DFT-HSE06 run on baddeleyite (ZrO2), interstitial hydrogen atom neighboring scandium incorporated on the zirconium sublattice, q = -1, S = 1/2, approximately C1 symmetry (remark: this charge is never the stable one) finished: N↑ − N↓ summed over all H atoms = 0.06 electrons, N↑ − N↓ summed over all O atoms = 0.27 electrons, N↑ − N↓ summed over all Sc atoms = 0.01 electrons, N↑ − N↓ summed over all Zr atoms = 0.67 electrons
PBEsol on HSE06 geometries run on MgO, interstitial hydrogen atom neighboring lithium incorporated on the magnesium sublattice, -1 charge state, S = 1/2, near-C3v symmetry (remark: this charge is never the stable one) finished: N↑ − N↓ summed over all H atoms = 0.47 electrons, N↑ − N↓ summed over all Li atoms = 0.01 electrons, N↑ − N↓ summed over all Mg atoms = 0.05 electrons, N↑ − N↓ summed over all O atoms = 0.46 electrons
DFT-HSE06 run on HfZrO4 (Pc), interstitial hydrogen atom neighboring yttrium incorporated on the zirconium sublattice, ferroelectric orthorhombic phase with alternating (001) planes of Hf and Zr, q = +1, S = 1/2, near-C1 symmetry (remark: a lower, rearranged state exists) finished: N↑ − N↓ summed over all H atoms = 0.00 electrons, N↑ − N↓ summed over all Hf atoms = -0.03 electrons, N↑ − N↓ summed over all O atoms = 1.04 electrons, N↑ − N↓ summed over all Y atoms = 0.00 electrons, N↑ − N↓ summed over all Zr atoms = -0.01 electrons
DD-PBE0 on HSE06 geometries run on ferroelectric orthorhombic HfO2, interstitial hydrogen atom neighboring titanium incorporated on the hafnium sublattice, spin-1 center in the -3 charge state, symmetry close to C1 (remark: the electron may be partly the host's own) finished: N↑ − N↓ summed over all H atoms = 0.02 electrons, N↑ − N↓ summed over all Hf atoms = 0.08 electrons, N↑ − N↓ summed over all O atoms = 0.23 electrons, N↑ − N↓ summed over all Ti atoms = 1.67 electrons